GGA-PBEsol run on Sr2RuCo3Ge4 in C222, Al substituting for Ge (next to 4 Co), 1 in 12 (remark: doubtful: it relaxed to a cell whose proportions differ from the given one's by over 8%) finished: substitution energy E_sub = 0.70 eV
PET-OMAD-S (machine-learned potential) run on Pd₁₃Te₃ in Fd-3m, No. 227, S incorporated on the Te sublattice (site 2 of 2), site fraction 1/6 finished: substitution energy E_sub = 0.62 eV
r²SCAN+SOC run on PdRb₂Se₂ in Immm, No. 71, Cs incorporated on the Rb sublattice, site fraction 1/16 (remark: doubtful: it includes the strain energy of another functional's geometry) finished: substitution energy E_sub = 0.02 eV
HSE06+D3(BJ) run on HfNbS₈Sn₂ in P3m1, No. 156, Bi incorporated on the Sn sublattice (site 2 of 2), site fraction 1/6 finished: substitution energy E_sub = 1.84 eV